Calculated properties

When a regular Si-O bond near the interface of SiO2 on Si(001) (0.7 Å into the amorphous SiO2 from interface 1, total charge 0, reaction: among the atoms of Si-O + H2, a step that breaks H-H and forms Si-H and O-H) is calculated with HSE06 + transition-state theory with a kT/h prefactor (remark: one path at one site in one model; a more direct path may be much lower; not checked against measurements), the log10 of the zero-point-corrected forward rate per second (at 125 °C) is -15.5, the log10 of the zero-point-corrected forward rate per second (at 400 °C) is -3.7, the log10 of the zero-point-corrected reverse rate per second (at 125 °C) is 6.7 and the log10 of the zero-point-corrected reverse rate per second (at 400 °C) is 9.5.

When Hf (single atom) / free-standing pristine 1L 1T-SnS<sub>2</sub> is calculated with RPBE on r²SCAN+rVV10 geometries (remark: not checked against measurements; assumes that the spin changes freely), the barrier to pass through the sheet from its deepest site is 3.78 eV.

We ran DFT (r2SCAN) on P substituting for Si at the coincidence interface of C54 TiSi2(001) with Si-terminated 3C-SiC(111) (one solute atom per 0.59 nm², matched at 3:7 surface cells, rotated by 10.7°, SiC strained by 1.6% and 1%, with a the shortest axis and c the longest) (remark: not checked against measurements; an idealized interface, with no sites tried inside the SiC; includes a transfer of charge that parted faces wouldn't have) and found that its free-surface segregation energy from a substitutional site in bulk TiSi2 (negative if bound) (solute on the SiC fracture surface) is -0.76 eV.

When Cu(110) with one top-layer Cu atom replaced by N (N moves off-site on relaxation) is calculated with rev-vdW-DF2, the height of N above the clean surface's top atoms is -0.73 Å, the displacement of N from the lattice site is 1.27 Å, the distance from N to the nearest Cu is 1.88 Å, the Bader charge of N is -1.00 e and the largest displacement of a host atom is 0.21 Å.

We ran LAK on r²SCAN geometries on a Zn atom (bonded to 4 O; 3.74 Å from the defect) at interstitial H (charge -1; as a hydroxyl; nearest metals In at 2.4 Å, In at 2.5 Å, Ga at 2.9 Å, Ga at 2.9 Å and In at 3.1 Å) in amorphous In-Ga-Zn-O (In:Ga:Zn = 4:2:3) (remark: such values missed their lab check; a learned potential made the glass; it may ionize in a larger cell; metals trap two of the electrons, and in HSE06 such forms are almost never as stable as charge +1; includes a lasting rearrangement of the glass) and found that its quadrupole coupling C_Q of ⁶⁷Zn is -23.9 MHz.

When a Zn atom (neighbours O at 1.88, 1.89 and 1.97 Å; nearest metal Zn at 2.95 Å; 2.38 Å from the defect) at an O vacancy (charge +2; the missing O was bonded to 1 In and 3 Zn; nearest metals In at 2.0 Å, Zn at 2.4 Å, Zn at 2.4 Å, Zn at 2.5 Å and Zn at 3.1 Å) in amorphous In-Ga-Zn-O (In:Ga:Zn = 1:1:4) is calculated with r²SCAN ΔSCF (remark: not checked against measurements; a learned potential made the glass; without the cell's charged background, about 0.2 eV higher per unit of positive charge), the core-level Zn 2p binding-energy shift (relative to its element's mean in the defect-free film) is 1.13 eV.

When amorphous Pt<sub>2</sub>Al<sub>3</sub> (a-Pt<sub>2</sub>Al<sub>3</sub>) (quenched from the melt) is calculated with DFT (PBEsol) (remark: a learned potential made the glass), the density is 9.98 g/cm³ and the volume change from the P-3m1 crystal with as many atoms (uncertain by 0.5 points or more) is -1.2 %.

We ran DFT (r2SCAN) on a Zn atom (bonded to 5 O; 3.16 Å from the defect) at interstitial H (charge -1; as H on metal; nearest metals Ga at 1.6 Å, Zn at 1.8 Å, Zn at 2.9 Å, Zn at 3.2 Å and Zn at 3.3 Å) in a-InGaZnO<sub>4</sub> (remark: not checked against measurements; a learned potential made the glass; the structure isn't a minimum in HSE06; usually not the lowest form at this charge; without the cell's charged background, about 0.2 eV higher per unit of positive charge; with the core hole its sign may differ) and found that its initial-state Zn 1s binding-energy shift (relative to its element's mean in the defect-free film) is -0.10 eV and its initial-state Zn 1s binding-energy shift (relative to the same atom without the defect) is -0.14 eV.

When an isolated pair of neutral N and Fe atoms (lowest electronic state found, classical scattering by the repulsive part of the potential, Fe striking N at rest, by laboratory energy) is calculated with scalar-relativistic r²SCAN (remark: not checked against measurements), the nuclear stopping cross section (at 499 eV) is 290 eV Å², the nuclear stopping cross section (at 1496 eV) is 528 eV Å², the nuclear stopping cross section (at 4987 eV) is 868 eV Å² and the nuclear stopping cross section (at 14961 eV) is 1090 eV Å².

We ran PBE0-D3(BJ)//ωB97X-D3(BJ) on gaseous Ru(NH2)3 (name: triamidoruthenium) (remark: not checked against measurements) and found that its vertical ionization energy is 7.76 eV, its vertical electron affinity is 0.48 eV, its adiabatic electron affinity is 0.57 eV and its anion vertical detachment energy is 0.50 eV.

When an O atom (bonded to 1 In and 3 Ga; 3.75 Å from the defect) at interstitial H (charge +1; as a hydroxyl; nearest metals In at 2.7 Å, In at 2.7 Å, In at 2.7 Å, Ga at 3.0 Å and In at 3.3 Å) in a-In-Ga-O (cation ratio In:Ga = 1:1) is calculated with HSE06 on r²SCAN geometries (remark: such values missed their lab check; a learned potential made the glass), the quadrupole coupling C_Q of ¹⁷O is -3.50 MHz.

We ran DFT (r2SCAN) on an O atom (bonded to 2 In and 1 Ga; 2.94 Å from the defect) at an O vacancy (charge 0; the missing O was bonded to 3 In; nearest metals In at 1.4 Å, In at 2.1 Å, In at 2.2 Å, In at 3.2 Å and In at 3.6 Å) in amorphous In-Ga-Zn-O (In:Ga:Zn = 10:1:1) (remark: not checked against measurements; a learned potential made the glass; with the core hole its sign may differ) and found that its initial-state O 1s binding-energy shift (relative to its element's mean in the defect-free film) is 0.26 eV and its initial-state O 1s binding-energy shift (relative to the same atom without the defect) is 0.22 eV.